Computed values

According to r²SCAN on HSE06 geometries, Sn replacing In complexed with an In vacancy (Sn(In)–V(In)) in InGaZnO4 (IGZO) [P2/m, no. 10] (Ga and Zn ordered in rows, charge -1, spin 1/2, on the In site with 6 O at a mean 2.19 Å and the In site with 6 O at a mean 2.19 Å, about C1 symmetry, nucleus: In with 6 O at 2.11 to 2.27 Å, 3.98 Å from the atom with the most spin) has a ¹¹⁵In nuclear quadrupole coupling constant of -137 MHz and a Voronoi spin population of the atom of 0.000 electrons.
According to RPBE on rescaled r²SCAN geometries, a suspended (001)-oriented film, 1.75 nm in thickness, of Ni2Si (dinickel silicide) [Pnma, no. 62] (30 atomic layers, both faces Ni-terminated and cut 0.64 Å above the next Si layer, 300 K, current along [100]) (remark: not checked against measurements) has a ballistic conductance divided by width (Gb/W) of 10.6 G₀/nm, a ballistic Landauer conductance per cross-sectional area G/A of 0.461 ×10¹⁵ S/m², a ballistic conductance per unit area normalised by its bulk value of 0.700 and a relative conductivity σ/σ_bulk (constant-τ approximation, same τ for both) of 0.530.
According to harmonic transition-state theory on RPBE//rev-vdW-DF2, SiH3Cl* → SiH2Cl* + H* on I-precovered, Si-terminated NbSi2(10-12) (5.2 I/nm²) (1.53 nm² cell) (remark: the saddle has no imaginary mode on a rigid slab; the layer rearranges into a higher form than its reference, and a lower one may exist; getting through the layer probably has a higher barrier) has a log10 of the reverse rate constant in s⁻¹ at 300 °C, per site at unit coverages of 6.7 and a log10 of the reactive sticking probability at 300 °C, assuming no blocking by the layer of -8.6.
At the r²SCAN+rVV10 level, a bilayer of WSiGeN4 (N-Ge-N-W-N-Si-N from the bottom) on MoSi2N4 with its upper layer shifted 5/12 of the cell's long diagonal from AbBcBbA AcCbCcA stacking (sites lettered from the bottom, anions in capitals, strained to a common lattice, AbBcBbA BaAcAaB is at 1/3) (remark: not checked against measurements) shows an energy relative to the AbBcBbA BaAcAaB stacking of 14.45 meV per unit cell, a vertical distance between the nearest atomic planes of adjacent layers of 2.917 angstrom and a change in electrostatic potential from the bottom vacuum to the top vacuum of 596.4 mV.
At the hybrid DFT (HSE06) level, a Si vacancy with added 2 H near the interface of Si2N2O on Si(001) (3.5 Å into the Si from interface 1) (remark: one site in one model; one charge is only metastable; includes a wider rearrangement of the stack; a broken-symmetry spin state; this method missed its lab check) shows an Et − Ev (0/-1), Si of 1.14 eV.
At the r²SCAN+rVV10//rev-vdW-DF2 level, AlH(CH3)2* → Al(CH3)2* + H* on Al3Ta(110), Al-terminated, 3.6 N(CH3)2 nm⁻² precoverage (1.4 nm² cell) (remark: the same calculation in rev-vdW-DF2 missed its lab check on clean surfaces' barriers) shows an intrinsic activation energy of the surface step, from the adsorbed reactant of 0.50 eV, a transition-state energy referenced to the vapor-phase reactant of -0.83 eV and a ΔETS relative to the clean surface (gas-phase reference for both) of 0.58 eV.
According to DD-PBE0 on HSE06 geometries, Fe replacing La (Fe(La)) in hexagonal lanthanum oxide [P-3m1, no. 164] (charge 0, spin 5/2, about C3v symmetry, nucleus: La with 7 O at 2.37 to 2.77 Å, 3.93 Å from the atom with the most spin, mean of 6 alike) has a Voronoi spin population of the atom of 0.005 electrons.
According to DFT (r2SCAN), hydrogen interstitial (H_i) in a-In-Ga-Mg-O with In:Ga:Mg = 1:1:1 (charge 0, as a hydroxyl whose O is bonded to In at 2.13 Å, Mg at 2.16 Å, Mg at 2.34 Å, Mg at 2.39 Å, with the next O 2.37 Å from H) (remark: a learned potential made the glass) has a d(O–H) of 0.971 angstrom and a Bader charge of H of 0.57 e.
According to r²SCAN+rVV10//rev-vdW-DF2, the reaction Zr(CH3CH(CH2)CH3)Cp2Cl* + H* → ZrCp2Cl* + CH3CH(CH3)CH3* on Al-terminated D023-ZrAl3(110) (remark: this method puts whole depositions too far uphill) has a reaction energy for separately adsorbed reactants and products of -0.87 eV.
At the TASK level, In on Si's site near the interface of amorphous SiO2 on amorphous InGaZnO4 (model 2) (5.7 Å into the amorphous SiO2 from interface 1, at a site bonded to 4 O) (remark: one site in one model; involves a charge at which the stack's own anions bond to each other; the same calculation in HSE06 missed its lab check) shows a disproportionation energy U_eff for 2 D^q → D^(q+1) + D^(q−1), q = 0 of 0.65 eV.
According to HSE06 on r²SCAN geometries, an O atom (bonded to 2 In and 2 Zn; 3.96 Å from the defect) at an O vacancy (charge 0; the missing O was bonded to 2 In and 1 Zn; nearest metals Zn at 1.6 Å, In at 1.7 Å, In at 1.8 Å, In at 3.3 Å and Zn at 3.6 Å) in In-Zn-O in the amorphous phase (In:Zn at. ratio 1:2) (remark: such values missed their lab check; a learned potential made the glass) has a C_Q(¹⁷O) of 3.52 MHz.
At the ωB97M-V/C-PCM//B3LYP-D4 level, the aqueous cleavage of the Si-Ge bond of SiH2(OH)-GeH3 (a cluster model of SiGe) by water (helped by NH3) (3 further explicit waters, etchant at 1 mol/L, associative path) (remark: this method missed its lab check) shows a Gibbs free energy of association of the separated reactants into the reactant complex at 25 °C of 20.7 kJ/mol, an activation free energy ΔG‡ from the isolated reactants to TS1 at 25 °C (H transfer with formation of the Si-O bond) of 52.5 kJ/mol, a ΔG for forming the first intermediate, an adduct, from the separate reactants at 25 °C of 41.0 kJ/mol, a ΔG_TS2 relative to the free reactants (Si-Ge breaking, T = 25 °C) of 43.0 kJ/mol, a G_rel of intermediate 2 after bond scission and attachment of a new group to the center (25 °C, reference: separated reactants) of 6.6 kJ/mol and a G_rel of the 3rd TS (H transfer, T = 25 °C, zero at separated reactants) of 20.7 kJ/mol.
At the ωB97M-V/SMD//B3LYP-D4 level, the second transition state of the Si-N bond-breaking wet-etch reaction between aqueous H3PO4 and Si(OH)3-NHSiH3 (SiN_x cluster model) (no further explicit waters, etchant at 1 mol/L, associative path; at this point: Si-N breaks) shows a Si–N(leaving group) Wiberg bond index of 0.10, an intrinsic atomic orbital (IAO) charge on the Si center of 1.94 e and an IAO charge on the leaving N of -1.01 e.
According to rev-vdW-DF2, atomic H adsorbed on Al-terminated θ-CuAl2(001) precovered with 21.9 H per nm² (1.46 nm² cell) (remark: the surface itself rearranges) has a net adsorbate charge (Bader partitioning of the electron density) of -0.56 e, a change in surface work function after adsorption of -0.16 eV and a top harmonic vibrational frequency of the adsorbed species of 1465 cm-1.
According to RPBE, a near-interface Ge dangling bond with three Ge back-bonds at GeO2/Ge(001) (1.5 Å into the Ge from interface 2, total charge 0, reaction: Ge• + HCl → Ge-Cl + H) (remark: one path at one site in one model; an end point may not be fully relaxed; not checked against measurements) has a reaction energy ΔEr with non-interacting reactants and non-interacting products of 2.50 eV.
At the DFT (r2SCAN) level, a Zn atom (bonded to 4 O; 3.54 Å from the defect) at an O vacancy (charge +2; the missing O was bonded to 2 In and 2 Zn; nearest metals In at 2.4 Å, In at 2.5 Å, Zn at 2.6 Å, Zn at 2.6 Å and Zn at 3.4 Å) in In-Zn-O in the amorphous phase (In:Zn at. ratio 1:5) (remark: not checked against measurements; a learned potential made the glass; without the cell's charged background, about 0.2 eV higher per unit of positive charge; with the core hole its sign may differ) shows an initial-state Zn 1s core-level shift (CLS) from the mean Zn binding energy in the defect-free film of 0.17 eV and a defect-induced initial-state shift in the Zn 1s binding energy of the same atom of -0.05 eV.
At the transition-state theory on HSE06-D3(BJ)//r²SCAN+rVV10 level, the etch step (*N)2SnF2 + HF(g) + H2O(g) → (*N)SnF3···*NH + H2O(g) (HF adding across the Sn-N back bond, with H2O as the proton's relay; once the site has reacted with 1 HF; Sn in place of the reacting Si atom; the site also has a dative bond to *NH2) on β-Si3N4(0001) surface with 6.0 NH2 groups and 6.0 NH groups per nm² (1.50 nm² cell) (remark: r2SCAN+rVV10 missed its lab check on barriers; a proton is already shared or passed in the adsorbed state) shows a log10 of the elementary-step rate constant in s⁻¹ from the adsorbed state at T = 25 °C of -0.4, a log10 of the elementary-step rate constant in s⁻¹ from the adsorbed state at T = 250 °C of 4.6 and a log10 of the elementary-step rate constant in s⁻¹ from the adsorbed state at T = 600 °C of 7.3.
At the r²SCAN+rVV10 level, HF-treated TiO2 anatase (001) (bare before treatment, 10.9 HF/nm² adsorbed) (1.28 nm² cell) (remark: a rebuilt layer, which a real surface needn't reach; the starting surface has a lower form) shows a number of back bonds broken in the simulation cell of 13.
According to HSE06 ΔSCF on r²SCAN+rVV10 geometries, an N atom (bonded to 2 C and Zr, and to Mg of the surface; one of 3 alike) of intact adsorbed ZrCp(NMe2)3 on clean MgO(100) (coverage 0.71 per nm²) (remark: not checked against measurements; a bond of the surface opens) has a N 1s core-level shift (CLS) vs. gas-phase CpZr(NMe2)3 N bonded to 2 C and Zr, mean of 3 alike atoms of -0.47 eV.
At the PBE0-D3(BJ)/SMD//B3LYP-D4 level, Si–Cl bond cleavage in SiH3-Cl by HF in aqueous solution (3 further explicit waters, etchant at 1 mol/L, associative path) (remark: this method missed its lab check; no saddle was found, so a constrained structure stands in for it) shows a ΔG_TS2 relative to the free reactants (Si-Cl breaking, T = 25 °C) of 15.3 kJ/mol.
At the LAK on r²SCAN geometries level, an O atom (bonded to 1 In and 2 Ga; 3.27 Å from the defect) at an O vacancy holding one H (charge +1; as H on metal; the missing O was bonded to 3 Ga; nearest metals Ga at 1.7 Å, Ga at 2.0 Å, Ga at 2.3 Å, Ga at 3.3 Å and In at 3.5 Å) in In-Ga-O in the amorphous phase (In:Ga at. ratio 1:1) (remark: such values missed their lab check; a learned potential made the glass) shows a C_Q(¹⁷O) of 5.24 MHz.
According to DFT (r2SCAN), an O atom (bonded to 4 In; 2.74 Å from the defect) at an O vacancy holding two H (charge 0; as two H on metals; the missing O was bonded to 3 In and 1 Ga; nearest metals In at 2.1 Å, Ga at 2.2 Å, In at 2.3 Å, In at 2.4 Å and In at 3.3 Å) in In-Ga-O in the amorphous phase (In:Ga at. ratio 3:1) (remark: such values missed their lab check; a learned potential made the glass) has a C_Q(¹⁷O) of 2.09 MHz and an electric field gradient asymmetry parameter of 0.67.
According to DFT (r2SCAN), an O atom (bonded to 1 Ga and 2 Zn; 3.71 Å from the defect) at interstitial H (charge +1; as a hydroxyl; nearest metals Zn at 2.3 Å, Zn at 2.3 Å, Ga at 2.4 Å, Zn at 2.5 Å and Ga at 3.0 Å) in Ga-Zn-O in the amorphous phase (Ga:Zn at. ratio 1:1) (remark: such values missed their lab check; a learned potential made the glass) has a C_Q(¹⁷O) of -3.69 MHz and an electric field gradient asymmetry parameter of 0.89.
According to DFT (r2SCAN), Sc replacing Si complexed with a C vacancy (Sc(Si)–V(C)) in 4H-silicon carbide (on the hexagonal site of C and the quasi-cubic site of Si, net spin 1 μB at charge 0 and 0 μB at charge -1) (remark: the spin is unsure; such barriers missed their lab check, and real ones can be far lower) has a Marcus barrier for conduction-band electron capture by the 0 charge state of 0.16 eV and a Marcus barrier height for hole trapping at the defect with charge -1 of 1.07 eV.
At the DFT (r2SCAN) level, an interstitial O atom close to the interface of a-Al2O3 with bixbyite-type In2O3(001) (7.5 Å into the bixbyite In2O3 from interface 1, bonded to 1 In + 2 O at charge +2, bonded to 4 In at charge -2) (remark: one site in one model; a metastable level in HSE06; the defect moves or rebonds away from this site; its depth differs with its charge; the same calculation in HSE06 missed its lab check) shows a charge-transition level (-1/-2) above the valence band edge of bixbyite In2O3 of 1.37 eV.
According to RPBE, a missing tungsten atom on the C11b WSi2(110) surface terminated by both silicon and tungsten (ideal cut) (remark: not checked against measurements; its lowest form is Si vacancy plus Si on W's site; this ideal face wouldn't be stable in equilibrium; may not be converged with the cell's size) has an effective energy of formation at 300 °C with respect to the bulk stoichiometric crystal of -0.29 eV.
According to RPBE//rev-vdW-DF2, the reaction C2H2* → CHC* + H* on Al/Rh-terminated RhAl(110) precovered with 15.8 Al per nm² (1.01 nm² cell) (remark: the surface itself rearranges; an adsorbed state may be short-lived) has a reverse reaction barrier with respect to separately adsorbed products of 0.91 eV.
At the r²SCAN+rVV10 with PBEsol's Born charges and ε∞ level, S-substituted anatase TiO2 (1 S on O sites per 16 formula units) (stress-free, space group P1, the ideal anatase cell's axes a ≤ b, single domain at 0 K and fixed strain) (remark: this method missed its lab check; functionals give different space groups; the cell is polar, so this may be a frozen ferroelectric's response) shows a directionally averaged static relative permittivity εr of 51.0, a static dielectric constant along a of 48.4, a static relative permittivity along the b axis of 74.2 and a total (ionic + electronic) dielectric constant in the c direction of 30.4.
At the ωB97M-V/SMD//B3LYP-D4 level, the aqueous YF2(H2O)-OY(OH)2(H2O) + HF reaction (Y–O cleavage, Y2O3 cluster model) (3 further explicit waters, etchant at 1 mol/L, a path on which the metal first binds the new group) (remark: this method missed its lab check; includes the metal's uptake of water; the metal may hold too few waters; forms with a further bridge, which can be much lower, were left out) shows a ΔG of the intermediate vs. separated reactants (bond intact, new ligand other than H2O on the metal, 25 °C) of -133.2 kJ/mol, a ΔG_TS2 relative to the free reactants (Y-O breaking, T = 25 °C) of -97.1 kJ/mol and a Gibbs energy ΔG of the post-reactive complex relative to the reactants at infinite separation (25 °C) of -101.2 kJ/mol.
According to transition-state theory on r²SCAN+rVV10, a Pb monomer on Au(100) (remark: this method missed its lab check on barriers; the prefactor is assumed, and may be tenfold off) has a site-exchange rate per path with a top-layer atom, 25 °C of 430000 s⁻¹, a site-exchange rate per path with a top-layer atom, 100 °C of 8.7e+06 s⁻¹, a site-exchange rate per path with a top-layer atom, 250 °C of 2.7e+08 s⁻¹ and a site-exchange rate per path with a top-layer atom, 400 °C of 1.8e+09 s⁻¹.
According to r²SCAN+rVV10, the band of the antisymmetric deformation of CH3 bonded to C (mixed with the bend of CH bonded to two C and Ru; 2 modes per cell) at the reacting site after the step Ru(EtCp)2 → C14H17Ru* + H* (Ru(EtCp)2 dissociates at a C-H bond of an ethyl's CH3) on Ir(111) (clean) (1.0 nm² cell) (remark: such values missed their lab check in r2SCAN+rVV10; the product may have lower forms) has an intensity-weighted ⟨ν̃_harm⟩ of 1474 cm-1 and a harmonic frequency with H replaced by D of 1060 cm-1.
At the r²SCAN+rVV10 level, an isolated Co adatom on Ru(0001) whose top layer contains Pt at a fraction of 1/4 (remark: not checked against measurements; the added element's arrangement is assumed) shows a surface migration energy by the hopping mechanism, easiest direction of 0.301 eV.